Simulation summary

rhombohedral Al3Sc2BN6 (space group R3), +3% biaxial strain parallel to (0001) by DFT-r2SCAN -> effective mass of electrons 1.19 m₀
tetragonal PdCaCl4 (space group I4/mcm) by DFT-PBEsol -> formation enthalpy -1.4 eV/atom
SrTa2O6 (space group P4/mmm), -1% biaxial strain in the (001) plane by DFT-PBEsol (remark: doubtful) -> orientationally averaged effective hole mass (harmonic average) 1.385 m₀
tetragonal Tl5Hf4Sc (space group P4/mmm) by TM (remark: doubtful: the cells may be in different spin or electronic states, so their differences needn't come from the stated change) -> density of electronic states g(E) within roughly 0.2 eV on either side of the Fermi level 0.745 states/eV per atom
rhombohedral CuMn2C (space group R-3m) by DFT-r2SCAN -> formation enthalpy 0.0 eV/atom
monoclinic Al3Ga5As8 (space group Cm), at p = 8 GPa by DFT (LDA) -> average volume per atom 20 A^3/atom
PtSi2 (space group Pnnm) by DFT-r2SCAN -> density of electronic states g(E) within roughly 0.2 eV on either side of the Fermi level 0.311 states/eV per atom, shear modulus (VRH average) 77.39 GPa, Young's modulus E in the Hill approximation 200.2 GPa, Poisson's ratio (Voigt–Reuss–Hill average) 0.293, vL (polycrystal) 5.513 km s⁻¹, transverse wave speed cT in a polycrystalline solid 2.982 km s⁻¹
Ni5AlSe2 (space group I4/mmm) by r2SCAN+D3(BJ) -> density of electronic states g(E) within roughly 0.2 eV on either side of the Fermi level 0.518 states/eV per atom
trigonal IrLaSbO6 (space group P312) by vdW-DF2 -> magnetization M 0.1 μ_B/atom
monoclinic HgMg4O5 (space group C2/m) by SevenNet-0 (machine-learned potential) -> B0 140 GPa
Ru5Rh3 (space group Im-3m) by PET-OMat-S (machine-learned potential) (remark: doubtful: the cell is unstable against strain in DFT) -> C11 48.55 GPa, C12 331.9 GPa, C44 156.0 GPa
rhombohedral Ti2WSi2C5 (space group R3m), at p = 5 GPa by DFT-PBEsol -> average volume per atom 12 A^3/atom
monoclinic TiWSr2O6 (space group C2/m), ε = -2.4% along [100], all other strain components zero by HISS -> calculated E_gap 0.0 eV
monoclinic CoRuBi2O6 (space group C2/m) by TPSS -> magnetization M 0.2 μ_B/atom
Ta2IrAl5 (space group C2/m), +2.4% uniaxial strain along [010] by PET-OMat-S (machine-learned potential) -> average volume per atom 16 A^3/atom
CdHgZn2S4 (space group Fmm2) by DFT-HSE06 -> calculated E_gap 2.0 eV
cubic U2RbKO6 (space group Fm-3m), ε = +3% along [111], all other strain components zero by DFT-HSE06 -> magnetization M 0.2 μ_B/atom
trigonal TiCrSiC3 (space group P3m1) by LAK -> average volume per atom 12 A^3/atom
orthorhombic CuYBaS3 (space group Cmcm) by WC (remark: doubtful: it includes the strain energy of another functional's geometry) -> formation enthalpy -1.8 eV/atom
monoclinic Sn2VS3Te2Se (space group Cm) by DFT (LDA) (remark: doubtful) -> density of electronic states g(E) within roughly 0.2 eV on either side of the Fermi level 0.467 states/eV per atom
YTaGe (space group P4/nmm) by HISS -> density of electronic states g(E) within roughly 0.2 eV on either side of the Fermi level 0.793 states/eV per atom
rhombohedral NaBrF2 (space group R-3m), -2.4% biaxial strain parallel to (0001) by DFT-HSE06 -> lowest photon energy hν with α ≥ 10 μm⁻¹ 6.692 eV, R(589 nm) 4.887 %, index of refraction n for 589 nm light 1.568, extinction coefficient κ (λ = 589 nm) 0.000, index of refraction n for 193 nm light 1.997, extinction coefficient κ (λ = 193 nm) 0.035
monoclinic Ir2Ca3Sr2 (space group C2/m) by DFT-PBEsol -> density of electronic states g(E) within roughly 0.2 eV on either side of the Fermi level 0.470 states/eV per atom, shear modulus (VRH average) 19.13 GPa, Young's modulus E in the Hill approximation 49.22 GPa, Poisson's ratio (Voigt–Reuss–Hill average) 0.286, vL (polycrystal) 3.335 km s⁻¹, transverse wave speed cT in a polycrystalline solid 1.824 km s⁻¹
tetragonal InCs2Cl5 (space group P4/mmm), uniaxial [100] strain of +1% by DFT-HSE06 -> average volume per atom 38 A^3/atom
Ge2SbTe2Se (space group Pm) by DFT (LDA) -> density of electronic states g(E) within roughly 0.4 eV on either side of the Fermi level 0.246 states/eV per atom
InGa3Al4N8 (space group P3m1), at 12 GPa by DFT-HSE06 -> average volume per atom 11 A^3/atom
Sn2Ge5Se7 (space group R-3m) by PET-OMAD-S (machine-learned potential) -> C44 51.31 GPa, Poisson's ratio (Voigt–Reuss–Hill average) 0.290, vL (polycrystal) 4.088 km s⁻¹, transverse wave speed cT in a polycrystalline solid 2.223 km s⁻¹, θD from the mean sound velocity 260.6 K
tetragonal GaIr4Ca2Si3 (space group P-4m2) by DFT-PBEsol -> C33 232.3 GPa, C44 51.36 GPa, Poisson's ratio (Voigt–Reuss–Hill average) 0.346, vL (polycrystal) 4.885 km s⁻¹, transverse wave speed cT in a polycrystalline solid 2.372 km s⁻¹, θD from the mean sound velocity 309.9 K
rhombohedral NiFe3Si4 (space group R3) by SevenNet-0 (machine-learned potential) -> average volume per atom 11 A^3/atom
cubic Pt7Si (space group Fm-3m) by PET-OMat-S (machine-learned potential) -> average volume per atom 15 A^3/atom
orthorhombic AlCd2AgSe4 (space group Amm2) by DFT-r2SCAN -> average volume per atom 27 A^3/atom
orthorhombic PbTlI2Br (space group Pmmm), at p = 2 GPa by DFT-r2SCAN -> orientationally averaged effective hole mass (harmonic average) 0.296 m₀